DFT results

the fcc Rh(001) / 6.9 Cl atoms per nm² / fcc Rh(001) junction, listed from the bottom up, close-packed rows parallel | r²SCAN (remark: an idealized interface) | areal Bader charge density of the Cl: -3.0 e/nm²